At the r2SCAN+rVV10 level, single Zn atom on unsupported 1H-phase WS2 monolayer with one substitutional O at an upper-face S site (where the adatom comes to rest from above, 2D periodic sheet model with 81 atoms) shows a HOMO energy relative to the vacuum level on the atom's side of -5.65 eV and an ε_LUMO relative to E_vac on the atom's side of -4.10 eV. According to r2SCAN+rVV10, one Rh atom on free-standing pristine monolayer h-BN, at 4% biaxial tension (where it lands, in a periodic sheet of 72 atoms) has a HOMO energy relative to the vacuum level on the atom's side of -4.37 eV and an ε_LUMO relative to E_vac on the atom's side of -3.20 eV. At the HSE06+rVV10 on r2SCAN+rVV10 geometries level, single Ir atom on free-standing monolayer 1H-WSe2 with a V_WSe6 vacancy complex (one W and its six Se neighbours missing) (adatom at its adsorption site, supercell with 74 sheet atoms) shows a HOMO energy relative to the vacuum level on the atom's side of -5.54 eV and an ε_LUMO relative to E_vac on the atom's side of -4.85 eV. At the r2SCAN+rVV10 level, one W atom on free-standing pristine monolayer 1H-WSe2, at 4% biaxial tension (where it lands, in a periodic sheet of 81 atoms) shows a HOMO energy relative to the vacuum level on the atom's side of -4.66 eV and an ε_LUMO relative to E_vac on the atom's side of -4.37 eV. At the HSE06+rVV10 on r2SCAN+rVV10 geometries level, one Sb atom on free-standing monolayer 1H-MoS2 with one S vacancy in the upper face (where it lands from above, in a periodic sheet of 80 atoms) shows a HOMO energy relative to the vacuum level on the atom's side of -6.21 eV and an ε_LUMO relative to E_vac on the atom's side of -5.54 eV. At the HSE06+rVV10 on r2SCAN+rVV10 geometries level, free-standing pristine monolayer 1H-MoS2, at 4% biaxial tension shows a HOMO level (vacuum level = 0) of -6.21 eV and an absolute LUMO level on the vacuum scale of -4.96 eV. According to HSE06+rVV10 on r2SCAN+rVV10 geometries, Au on free-standing pristine 1L 1H-MoS2 under +6% biaxial strain (tensile) (adatom at its adsorption site, supercell with 81 sheet atoms) (remark: the spin state depends on the k-mesh) has a HOMO energy relative to the vacuum level on the atom's side of -5.24 eV and an ε_LUMO relative to E_vac on the atom's side of -4.90 eV. According to HSE06+rVV10 on r2SCAN+rVV10 geometries, one Pt atom on free-standing single-layer h-BN with a tetravacancy (one N and its three neighbours) having 6 H-terminated rim atoms, one H each (adatom at its adsorption site, supercell with 74 sheet atoms) has a HOMO energy relative to the vacuum level on the atom's side of -5.78 eV and an ε_LUMO relative to E_vac on the atom's side of -2.82 eV. According to r2SCAN+rVV10, free-standing monolayer 1H-MoS2 with one Nb_Mo substitutional defect and one adsorbed Sn atom (adatom at its adsorption site, supercell with 81 sheet atoms) has a HOMO energy relative to the vacuum level on the atom's side of -4.78 eV and an ε_LUMO relative to E_vac on the atom's side of -4.02 eV. According to r2SCAN+rVV10, isolated Mo atom on a suspended pristine 1H-WSe2 monolayer (adatom at its adsorption site, supercell with 81 sheet atoms) has a HOMO energy relative to the vacuum level on the atom's side of -4.30 eV and an ε_LUMO relative to E_vac on the atom's side of -3.68 eV. At the r2SCAN+rVV10 level, Cs single atom on suspended monolayer h-BN with a single V_N defect (where the adatom comes to rest from above, 2D periodic sheet model with 71 atoms) shows a HOMO energy relative to the vacuum level on the atom's side of -2.63 eV and an ε_LUMO relative to E_vac on the atom's side of -0.65 eV. At the r2SCAN+rVV10 level, single Ta atom on suspended single-layer InSe with one V_Se in the top face (where the adatom comes to rest from above, 2D periodic sheet model with 63 atoms) shows a HOMO energy relative to the vacuum level on the atom's side of -5.39 eV and an ε_LUMO relative to E_vac on the atom's side of -4.33 eV. According to HSE06+rVV10 on r2SCAN+rVV10 geometries, single Bi atom on suspended h-BN monolayer containing one Stone-Wales (5-7-7-5) defect (where the adatom comes to rest from above, 2D periodic sheet model with 72 atoms) (remark: the atom heals the defect) has a HOMO energy relative to the vacuum level on the atom's side of -5.59 eV and an ε_LUMO relative to E_vac on the atom's side of -2.87 eV. According to r2SCAN+rVV10, V adatom on pristine freestanding monolayer h-BN (adatom at its adsorption site, supercell with 72 sheet atoms) has a HOMO energy relative to the vacuum level on the atom's side of -3.08 eV and an ε_LUMO relative to E_vac on the atom's side of -1.97 eV. According to HSE06+rVV10 on r2SCAN+rVV10 geometries, free-standing pristine monolayer 1H-WSe2, at 4% biaxial tension has a HOMO level (vacuum level = 0) of -5.66 eV and an absolute LUMO level on the vacuum scale of -4.18 eV. According to r2SCAN+rVV10, single calcium adatom on suspended monolayer InSe without defects (adatom at its adsorption site, supercell with 64 sheet atoms) (remark: the spin state depends on the k-mesh) has a HOMO energy relative to the vacuum level on the atom's side of -3.53 eV and an ε_LUMO relative to E_vac on the atom's side of -3.02 eV. At the HSE06+rVV10 on r2SCAN+rVV10 geometries level, Ta/1T-PtS2 monolayer with one upper-face S monovacancy (one Ta atom, no substrate) (where the adatom comes to rest from above, 2D periodic sheet model with 47 atoms) shows a HOMO energy relative to the vacuum level on the atom's side of -6.13 eV and an ε_LUMO relative to E_vac on the atom's side of -5.13 eV. According to HSE06+rVV10 on r2SCAN+rVV10 geometries, Ni adatom on pristine freestanding monolayer h-BN (adatom at its adsorption site, supercell with 72 sheet atoms) has a HOMO energy relative to the vacuum level on the atom's side of -4.41 eV and an ε_LUMO relative to E_vac on the atom's side of -2.23 eV. According to HSE06+rVV10 on r2SCAN+rVV10 geometries, one Al atom on free-standing monolayer 1H-MoS2 with two S vacancies, one in each face and as close as they can be, at 4% biaxial tension (where it lands, in a periodic sheet of 79 atoms) has a HOMO energy relative to the vacuum level on the atom's side of -6.01 eV and an ε_LUMO relative to E_vac on the atom's side of -5.20 eV. At the HSE06+rVV10 on r2SCAN+rVV10 geometries level, isolated K atom on suspended pristine bilayer SiO2 (hexagonal) (adatom at its adsorption site, supercell with 84 sheet atoms) shows a HOMO energy relative to the vacuum level on the atom's side of -2.20 eV and an ε_LUMO relative to E_vac on the atom's side of -2.01 eV. According to r2SCAN+rVV10, one Zr atom on free-standing monolayer h-BN with a six-atom hole (one ring) whose 6 rim atoms each carry one H (where it lands, in a periodic sheet of 72 atoms) has a HOMO energy relative to the vacuum level on the atom's side of -3.39 eV and an ε_LUMO relative to E_vac on the atom's side of -2.18 eV. According to r2SCAN+rVV10, single Ni atom on unsupported 1H-phase MoS2 monolayer with one substitutional O at an upper-face S site (where the adatom comes to rest from above, 2D periodic sheet model with 81 atoms) has a HOMO energy relative to the vacuum level on the atom's side of -5.45 eV and an ε_LUMO relative to E_vac on the atom's side of -4.28 eV. According to HSE06+rVV10 on r2SCAN+rVV10 geometries, one Ca atom on free-standing pristine monolayer 1H-MoTe2 (where it lands, in a periodic sheet of 63 atoms) has a HOMO energy relative to the vacuum level on the atom's side of -3.74 eV and an ε_LUMO relative to E_vac on the atom's side of -3.29 eV. According to HSE06+rVV10 on r2SCAN+rVV10 geometries, 1T-PtS2 monolayer, free-standing, with adjacent upper-face and lower-face S vacancies at minimum separation and one Ru atom (adatom at its adsorption site, supercell with 46 sheet atoms) has a HOMO energy relative to the vacuum level on the atom's side of -6.13 eV and an ε_LUMO relative to E_vac on the atom's side of -4.69 eV. At the HSE06+rVV10 on r2SCAN+rVV10 geometries level, single In atom on unsupported 1H-phase MoS2 monolayer with one substitutional O at an upper-face S site (where the adatom comes to rest from above, 2D periodic sheet model with 81 atoms) (remark: the spin state depends on the k-mesh) shows a HOMO energy relative to the vacuum level on the atom's side of -4.30 eV and an ε_LUMO relative to E_vac on the atom's side of -3.99 eV. According to HSE06+rVV10 on r2SCAN+rVV10 geometries, Cu on free-standing pristine 1L 1H-WSe2 under +2% biaxial strain (tensile) (adatom at its adsorption site, supercell with 81 sheet atoms) has a HOMO energy relative to the vacuum level on the atom's side of -4.04 eV and an ε_LUMO relative to E_vac on the atom's side of -3.73 eV. According to HSE06+rVV10 on r2SCAN+rVV10 geometries, single Zn atom on freestanding monolayer h-BN with a divacancy (adatom at its adsorption site, supercell with 70 sheet atoms) has a HOMO energy relative to the vacuum level on the atom's side of -6.40 eV and an ε_LUMO relative to E_vac on the atom's side of -2.26 eV. According to r2SCAN+rVV10, Ga/1T-SnS2 monolayer with one upper-face S monovacancy (one Ga atom, no substrate) (where the adatom comes to rest from above, 2D periodic sheet model with 47 atoms) has a HOMO energy relative to the vacuum level on the atom's side of -5.59 eV and an ε_LUMO relative to E_vac on the atom's side of -5.18 eV. At the r2SCAN+rVV10 level, In/1T-HfSe2 monolayer with one upper-face Se monovacancy (one In atom, no substrate) (where the adatom comes to rest from above, 2D periodic sheet model with 47 atoms) (remark: the spin state depends on the k-mesh) shows a HOMO energy relative to the vacuum level on the atom's side of -4.85 eV and an ε_LUMO relative to E_vac on the atom's side of -4.77 eV. According to r2SCAN+rVV10, free-standing monolayer h-BN with a 21.8° tilt boundary of pentagons and heptagons, with B-B bonds (periodic sheet model, 96 atoms per supercell) (remark: the cell has a second, opposite boundary) has a highest filled level relative to the vacuum (upper face) of -5.38 eV and a lowest empty level relative to the vacuum (upper face) of -2.06 eV. According to r2SCAN+rVV10, Pd/1T-PtSe2 monolayer with one upper-face Se monovacancy (one Pd atom, no substrate) (where the adatom comes to rest from above, 2D periodic sheet model with 47 atoms) has a HOMO energy relative to the vacuum level on the atom's side of -5.87 eV and an ε_LUMO relative to E_vac on the atom's side of -4.26 eV. At the r2SCAN+rVV10 level, single platinum adatom on suspended monolayer GaSe without defects (adatom at its adsorption site, supercell with 64 sheet atoms) shows a HOMO energy relative to the vacuum level on the atom's side of -5.76 eV and an ε_LUMO relative to E_vac on the atom's side of -3.88 eV.